Calculated properties

V_S–Cl complex near the a-HfO₂/1L-WS₂ interface, z = 1.5 Å into the WS₂ monolayer, with z = 0 at interface 1 by HISS (remark: one site in one model; shallow levels aren't counted; includes a wider rearrangement of the stack; its depth differs with its charge) -> stable charge q (E_F at the ML WS₂ VBM) 1 e, equilibrium charge state (E_F at the 1L-WS₂ CBM) -2 e